Calculated properties

a substrate-free brookite-type TiO$_2$ film ((111) orientation, 4 cation layers) (indexed on a 9.2 × 5.4 × 5.1 Å cell, with 4 H2O taken up on each face per 74 Å² cell) was studied in one-shot HSE06 on r2SCAN+rVV10 orbitals and geometries (remark: not checked against measurements; sensitive to the arrangement of H), where its change in ionization potential relative to the bare film (from the bulk VBM, averaged over both surfaces) equals -0.88 eV.
a t-ZrO$_2$ (110) slab in vacuum (P42/nmc, 6 cation layers) (indexed on a 3.6 × 3.6 × 5.2 Å cell, with 2 × (O replaced by NH) on each face per 26 Å² cell) was studied in r2SCAN+rVV10 (remark: not checked against measurements; the bare film is only metastable; it may have no barrier to the lower form; sensitive to the arrangement of H; only metastable), where its change in ionization potential relative to the bare film (from the bulk VBM, averaged over both surfaces) equals -1.90 eV.
an unsupported (011) nanosheet comprising 8 cationic layers of orthorhombic Pca21-HfO$_2$ (polar axis c, with 1 × (O replaced by NH) on each face per 37 Å² cell) was studied in HSE06 on r2SCAN+rVV10 geometries (remark: not checked against measurements; the bare film is only metastable; it may have no barrier to the lower form; sensitive to the arrangement of H; only metastable), where its change in ionization potential relative to the bare film (from the bulk VBM, averaged over both surfaces) equals -0.18 eV.
Within HSE06 on r2SCAN+rVV10 geometries, a freestanding Hf$_{0.5}$Zr$_{0.5}$O$_2$ membrane with (100) faces and 6 cation layers, derived from the centrosymmetric Pbcn polymorph (indexed on a 4.9 × 5.7 × 5.2 Å cell, Hf and Zr in alternate planes, with 1 H2O taken up on each face per 30 Å² cell) (remark: not checked against measurements; the bare film is only metastable; sensitive to the arrangement of H) is found to have a change in ionization potential relative to the bare film (from the bulk VBM, averaged over both surfaces) of -0.78 eV.